Computed values

When Hg2TiSe2 in P-3m1 is calculated with r2SCAN+rVV10, the volume per atom is 24 Å^3/atom.
We ran r2SCANh on CaN2 in I4/mmm and found that its volume per atom is 13 Å^3/atom.